First-principles data

Formula, Symmetry, System, Theory, Remark, Formation energy E_f [eV]
W2MoS6, -, "neutral missing molybdenum atom in a sheet, 36-atom supercell, elemental reference states", PBE, -, 6.71
trigonal GST147, -, "neutral missing tellurium atom (site 2 of 4), 36-atom supercell, elemental reference states", PET-OMAD-S (machine-learned potential), doubtful: it includes the strain energy of another functional's geometry, 1.44
trigonal Ge3SSeTe, P3m1, "neutral missing sulfur atom, 24-atom supercell, elemental reference states", PBEsol, -, 2.36
Li2ClBr, R-3m, "neutral Br-on-Cl antisite, 28-atom cell, from the pure elements", r2SCAN, doubtful: it includes the strain energy of another functional's geometry, 0.43
trigonal Zr2HfS6, P-3m1, "neutral missing sulfur atom (next to 1 Hf, 3 S and 3 Zr), 36-atom supercell, elemental reference states", PET-OMat-S (machine-learned potential), -, -0.19
orthorhombic ordered Sn0.5Ge0.5O2, Cmmm, "neutral interstitial oxygen, 24-atom supercell, elemental reference states", r2SCAN+D3(BJ)-ATM, -, 2.18
PtNiAl2, I4/mmm, "neutral Pt-on-Ni antisite, 32-atom cell, from the pure elements", revTPSS, doubtful: it includes the strain energy of another functional's geometry, -0.50
GeSb2STe3, R3m, "neutral Ge vacancy, 28-atom cell, from the pure elements", rev-vdW-DF2, -, 1.26
trigonal ordered CuIn0.5Ga0.5O2, P-3m1, "neutral missing copper atom, 32-atom supercell, elemental reference states", MACE-MPA-0+D3(BJ) (machine-learned potential), -, 0.83
cubic ordered Ta3Sn0.5Ge0.5, Pm-3, "neutral tantalum-on-tin antisite defect, 32-atom supercell, elemental reference states", PET-OMAD-S (machine-learned potential), -, 0.07
tetragonal SnCs2BrI5, I4mm, "neutral interstitial tin, 36-atom supercell, elemental reference states", LDA, doubtful: it includes the strain energy of another functional's geometry, -0.77
TiMo2CrB4, Amm2, "neutral Mo vacancy, 24-atom cell, from the pure elements", r2SCAN, -, 3.95
InGaAlP3, P3m1, "neutral P vacancy (next to 3 Al and 1 Ga), 36-atom cell, from the pure elements", WC, doubtful: it includes the strain energy of another functional's geometry, 4.12
monoclinic AlInBN3, Cm, "neutral aluminum-on-indium antisite defect (site 2 of 2), 36-atom supercell, elemental reference states", PET-OMat-S (machine-learned potential), -, -3.04
SnCdTe2, R-3m, "neutral Sn vacancy, 28-atom cell, from the pure elements", PET-OMAD-S (machine-learned potential), -, 0.89
trigonal ordered In0.75Ga0.25Se0.75S0.25, P3m1, "neutral interstitial gallium, 32-atom supercell, elemental reference states", LDA, doubtful: it includes the strain energy of another functional's geometry, 0.98
monoclinic ZnMg2O3, P2/m, "neutral zinc-on-magnesium antisite defect (site 3 of 3), 48-atom supercell, elemental reference states", r2SCAN+rVV10, doubtful: it includes the strain energy of another functional's geometry, 2.94
Cd2ZnTe3, P3m1, "neutral Te vacancy (site 4 of 6), 36-atom cell, from the pure elements", PBE, -, 2.44
InAs (indium monoarsenide), -, "neutral missing arsenic atom, In-rich limit, 32-atom supercell", r2SCAN, doubtful: it includes the strain energy of another functional's geometry, 2.54
cubic BiCoZr, F-43m, "neutral missing zirconium atom, 24-atom supercell, elemental reference states", r2SCAN, -, 3.42
tetragonal MnNaAs, P4/nmm, "neutral missing sodium atom, 24-atom supercell, elemental reference states", PBEsol, -, 1.10
trigonal GeSi2, P3m1, "neutral missing silicon atom (site 6 of 8), Si-rich limit, 36-atom supercell", LDA, -, 3.35
trigonal AlGa2N3, P3m1, "neutral missing nitrogen atom (site 4 of 6), 48-atom supercell, elemental reference states", PET-OMat-S (machine-learned potential), -, 4.52
orthorhombic BPS4 (boron thiophosphate), I222, "neutral missing phosphorus atom, referenced to the elemental phases, 36 atoms per supercell, biaxial ε∥ = +2.4% in (001)", LDA, doubtful: it includes the strain energy of another functional's geometry, 2.81
rhombohedral ordered RuGe0.25Si0.75, R3, "neutral missing silicon atom, 32-atom supercell, elemental reference states", revTPSS, doubtful: it includes the strain energy of another functional's geometry, 3.62
trigonal AlCaAs, P3m1, "neutral missing aluminum atom, 27-atom supercell, elemental reference states", PET-OMAD-S (machine-learned potential), -, 0.12
rhombohedral ordered Na0.5Li0.5Ta0.5Nb0.5O3, R3, "neutral missing sodium atom, 40-atom supercell, elemental reference states", MACE-MPA-0+D3(BJ) (machine-learned potential), -, 3.75
orthorhombic In2ScY3N6, Pmmm, "neutral interstitial nitrogen, 24-atom supercell, elemental reference states", PBEsol, -, 1.14
trigonal ordered Hf0.5Zr0.5N, P-3m1, "neutral missing hafnium atom, 32-atom supercell, elemental reference states", vdW-DF-C09, doubtful: it includes the strain energy of another functional's geometry, 4.68
rhombohedral RhF3 (rhodium(III) fluoride), R-3c, "neutral interstitial oxygen atom, Rh-rich limit, 32-atom supercell", PBEsol, -, 2.02
orthorhombic NiCo3Si8, Pmmm, "neutral missing cobalt atom (site 2 of 2), 24-atom supercell, elemental reference states", revPBE, doubtful: it includes the strain energy of another functional's geometry, 2.29
xenotime-type lutetium(III) phosphate, -, "neutral missing lutetium atom, 36-atom supercell, elemental reference states", SevenNet-l3i5 (machine-learned potential), -, 14.95